DFT results

hybrid DFT (HSE06) predicts that Zn_Al near the a-Al2O3/a-In3GaZn2O8 interface (4.8 Å into the amorphous Al2O3 from interface 2, at a site bonded to 5 O) (remark: one site in one model; shallow levels aren't counted) has a Fermi-level-independent charge state in the band gap of amorphous In3GaZn2O8 of -1 e.
DFT (r2SCAN) predicts that Sn_In near the a-HfO2/a-In3GaZn2O8 interface (6.3 Å into the amorphous In3GaZn2O8 from interface 2, at a site bonded to 5 O) (remark: one site in one model; shallow levels aren't counted) has a Fermi-level-independent charge state in the band gap of amorphous In3GaZn2O8 of 1 e.